{"compound": "B3Al5As3Bi5", "space_group": "R3m", "method": "SOGGA", "density of states within about 0.4 eV of the Fermi level [states/eV per atom]": 0.142}
{"compound": "intermetallic ZrGaAl₂", "space_group": "P4/mmm", "method": "LDA", "computed band gap [eV]": 0.00}
{"compound": "YPd5Al4", "space_group": "P4/mmm", "system": "-0.75% uniaxial strain along [100]", "method": "r2SCAN", "remark": "doubtful: the k-mesh, or the interpolation on it, may be too coarse", "energy relative to the unstrained cell [meV/atom]": 0.334, "uniaxial stress, positive in tension [GPa]": -0.970}
{"compound": "YRhH₆ (yttrium rhodium hydride)", "space_group": "R3̄m", "method": "PET-OMat-S (machine-learned potential)", "shear modulus (Hill average) [GPa]": 37.34, "Young's modulus (Hill average) [GPa]": 94.09, "elastic constant C11 [GPa]": 135.3, "elastic constant C12 [GPa]": 33.86, "elastic constant C13 [GPa]": 35.33, "elastic constant C33 [GPa]": 110.7}
{"compound": "Ba₃SnS₄ (barium tin sulfide)", "space_group": "Pmm2", "method": "PBEsol", "bulk modulus [GPa]": 42}
{"compound": "Li₂MgCl₄ (lithium magnesium chloride)", "space_group": "Cmmm", "method": "HSE06", "volume [Å³ per atom]": 19.7}
{"compound": "Cd₄Hg₆TeS₃Se₆", "space_group": "Pm", "method": "PBEsol", "volume [Å³ per atom]": 28.2}
{"compound": "MoSe₂ (molybdenum selenide)", "space_group": "P6̄m2", "system": "under 1.5 GPa", "method": "HSE06+D3", "computed smallest direct gap [eV]": 2.064, "median energy of the optical transitions [eV]": 4.855, "measured": "MoSe2 (P63/mmc) at ambient pressure: smallest direct gap 1.42 eV (bulk)"}
{"compound": "K4Ta3NbO12", "space_group": "Im-3m", "method": "PBEsol", "energy of formation [eV per atom]": -2.72}
{"compound": "CeFe2Mg3", "space_group": "P6/mmm", "system": "on the lattice of CeFe2Al3", "method": "PBEsol", "remark": "doubtful", "net moment [μB per atom]": 0.00}
{"compound": "Hf₂Zr₂CN₃", "space_group": "P3m1", "system": "under 4.5 GPa", "method": "r2SCAN", "change in volume [%]": -1.673}
{"compound": "Sr4Zr3O10", "space_group": "I4/mmm", "method": "TM", "remark": "doubtful: it includes the strain energy of another functional's geometry", "energy of formation [eV per atom]": -3.32}
{"compound": "intermetallic Ta₃Nb₂Fe", "space_group": "Cmmm", "system": "FM state", "method": "HSE06", "net moment [μB per atom]": 0.17}
{"compound": "Cd₂SeTe", "space_group": "P3m1", "method": "r2SCAN", "volume [Å³ per atom]": 32.0}
{"compound": "Ga₂Al₃PAs₄", "space_group": "Imm2", "system": "fixed In₂Al₃PAs₄ cell", "method": "r2SCAN", "hole mass (harmonic mean over directions) [m_e]": 0.199}
{"compound": "CaGe4O9", "space_group": "C2", "system": "+0.5% biaxial strain in the (010) plane", "method": "PBEsol", "computed band gap [eV]": 3.14}
{"compound": "SnGe2SiSe8", "space_group": "P-4", "method": "PBEsol", "energy of formation [eV per atom]": -0.28}
{"compound": "PbSnO₃ (lead tin oxide)", "space_group": "P4mm", "method": "LDA", "mean electron mass [electron masses]": 0.27}
{"compound": "Pt₂Se₃ (platinum selenide)", "space_group": "R3̄m", "method": "r2SCAN", "remark": "doubtful: it includes the strain energy of another functional's geometry", "energy of formation [eV per atom]": -0.24}
{"compound": "CsCl-type IrAl", "system": "under 4 GPa", "method": "PBEsol", "remark": "without LO-TO splitting", "top optical phonon [cm⁻¹]": 303}
{"compound": "Ba₂TlNbO₆ (barium thallium niobium oxide)", "space_group": "R3̄", "method": "HSE06", "computed smallest direct gap [eV]": 3.966}
{"compound": "Cd₃Hg₄S₃Se₄", "space_group": "R3m", "system": "fixed Cd₃Pb₄S₃Se₄ cell", "method": "PBEsol", "remark": "doubtful", "density of states within about 0.4 eV of the Fermi level [states/eV per atom]": 0.420}
{"compound": "CdI2-type VTe₂", "system": "uniaxial strain ∥ [0001]: +1%", "method": "r2SCAN+rVV10", "net moment [μB per atom]": 0.44}
{"compound": "intermetallic Pd₃Ga₂", "space_group": "P3̄m1", "method": "r2SCAN", "energy of formation [eV per atom]": -0.56}
{"compound": "SnGe₃SSe₃", "space_group": "I4mm", "method": "BLYP", "hole mass (harmonic mean over directions) [m_e]": 0.311, "median energy of the optical transitions [eV]": 2.189}
{"compound": "Ba₃ZnSe₄ (barium zinc selenide)", "space_group": "R3̄c", "method": "SevenNet-0+D3(BJ) (machine-learned potential)", "volume [Å³ per atom]": 32.1}
{"compound": "SbBSe", "space_group": "R3̄m", "method": "r2SCAN+rVV10", "lattice constant a [Å]": 3.478, "lattice constant c [Å]": 32.74, "density [g/cm³]": 6.145, "mean distance to the nearest neighbour [Å]": 2.472, "shortest distance from Se to its first shell of neighbours [Å]": 2.702, "longest distance from Se to its first shell of neighbours [Å]": 2.702}
{"compound": "intermetallic Hf₄Co₂Cu", "space_group": "R3̄m", "method": "r2SCAN", "computed band gap [eV]": 0.00}
{"compound": "ScHfNO₂", "space_group": "I2₁2₁2₁", "system": "+2% (001) biaxial strain, out-of-plane dimension fixed", "method": "sX-LDA", "computed band gap [eV]": 3.11}
{"compound": "wolframite InNbO₄", "system": "uniaxial strain ∥ [100]: -0.8%", "method": "PBEsol", "remark": "doubtful", "hole mass (harmonic mean over directions) [m_e]": 1.967}
{"compound": "intermetallic MgScTi₄Ni₆", "space_group": "I4/mmm", "system": "uniaxial strain ∥ [110]: -0.8%", "method": "MACE-MPA-0 (machine-learned potential)", "energy relative to the unstrained cell [meV/atom]": 0.208, "uniaxial stress, positive in tension [GPa]": -0.576}
{"compound": "V₂Sn₃S₆Se₄", "space_group": "P3m1", "system": "uniaxial strain ∥ [112̄0]: +1%", "method": "PBEsol+DMFT", "computed band gap [eV]": 0.00}